Simulation summary

formula, system, method, sulfur–oxygen bond distance in the defect center [Å]
wurtzite ZnO, "sulfur substitutional on oxygen paired with a copper substitutional on zinc (SO–CuZn), defect charge +2, C1 point symmetry", RPBE at r²SCAN's lattice, 1.691